AgCuAl2 (P-6m2, No. 187) by vdW-DF-C09 → density of states within about 0.2 eV of the Fermi energy 0.256 states/eV per atom, average electron speed at the Fermi level 8.590 10⁵ m/s
Sc2Fe (I4/mcm, No. 140) by PBEsol → density of states within about 0.2 eV of the Fermi energy 1.041 states/eV per atom, isotropic shear modulus μ (Hill approximation) 21.97 GPa, E_VRH 61.14 GPa, C11 140.8 GPa, C12 79.12 GPa, C13 61.62 GPa
RuW2MoC4 (Pmm2, No. 25) by r2SCAN → density of states within about 0.2 eV of the Fermi energy 0.365 states/eV per atom, isotropic shear modulus μ (Hill approximation) 248.7 GPa, E_VRH 612.5 GPa, isotropic Poisson ratio (VRH) 0.232, longitudinal acoustic velocity (polycrystalline average) 7.562 km s⁻¹, polycrystalline transverse sound velocity 4.470 km s⁻¹
LaCuSi (P63/mmc) by PBEsol (remark: doubtful) → density of states within about 0.2 eV of the Fermi energy 0.473 states/eV per atom, c-axis resistivity–mean free path product 67.92 10⁻¹⁶ Ω m²